First-principles data

SiH3Cl adsorbed on the Ir(111) surface by rev-vdW-DF2 (remark: some starts fell apart, so it may be short-lived) => shortest adsorbate-to-substrate Cl–Ir bond distance 2.61 Å, longest intra-adsorbate Si-H bond length 1.49 Å, Si–Cl bond length in the adsorbate 2.12 Å